According to DFT (PBEsol), Ge3Si (P-4m2) (+3% shear strain between [100] and [001]) has a strain energy E$_{s}$ of 3.975 meV per atom and a shearing stress of 1.911 GPa.
At the DFT (PBEsol) level, As2 Ga3 Sb1 (Imm2) (-1% (100) biaxial strain) shows a strain energy E$_{s}$ of 2.200 meV per atom and an average in-plane stress (tensile positive) of -1.383 GPa.
According to rVV10, S2 Ti1 (P6$_{3}$/mmc) (uniaxially strained by -1.5% along [0001], zero transverse strain) has a strain energy E$_{s}$ of 0.789 meV per atom and an applied uniaxial stress (σ > 0 for tension) of -0.778 GPa.
According to DFT (PBE), paraelectric LiNbO$_{3}$ (+0.5% (11-20) biaxial strain) has a strain energy E$_{s}$ of 0.479 meV per atom and an average in-plane stress (tensile positive) of 1.539 GPa.